crystal & space group & functional & average DOS within approximately ±0.4 eV of the Fermi level [states/eV per atom] \\
\hline
monoclinic Ca$_{3}$Ni$_{2}$Ga$_{3}$ & P2$_{1}$/m & WC & 0.637 \\